When CrIr2Pd [R-3m] is calculated with r2SCAN meta-GGA, the elastic constant (C11) is 494 GPa, the elastic constant (C12) is 161 GPa, the elastic constant (C13) is 127 GPa, the elastic constant (C33) is 466 GPa, the elastic constant (C44) is 91.5 GPa and the elastic constant (C14) is 22.8 GPa.

We ran r²SCAN+U on DyCrO4 [I4122] and found that its elastic constant (C11) is 242 GPa, its elastic constant (C12) is 63.5 GPa, its elastic constant (C13) is 93.4 GPa, its elastic constant (C33) is 329 GPa, its elastic constant (C44) is 51.8 GPa and its elastic constant (C66) is 17.2 GPa.